GGA-PBEsol gives BeTe [P42/mnm] (-1% uniaxial strain along [110]) a volume of 23.0 Å³ per atom.

r²SCAN+rVV10 gives Y2OSeF2 [R-3m] a volume of 15.4 Å³ per atom.

SevenNet-0 (machine-learned potential) predicts that La2InGe [Amm2] has a bulk modulus of 55 GPa.

PET-MAD-S 1.6 (machine-learned potential) predicts that CsSrInBr6 [P312] has a shear modulus (Hill average) of 4.15 GPa, a Young's modulus (Hill average) of 11.31 GPa, an elastic constant C11 of 22.40 GPa, an elastic constant C12 of 15.02 GPa, an elastic constant C13 of 10.60 GPa and an elastic constant C33 of 13.82 GPa.